With r2SCAN, we obtain for BiRuO4 (space group P21/c) a total magnetic moment per atom of 0.00 μB per atom.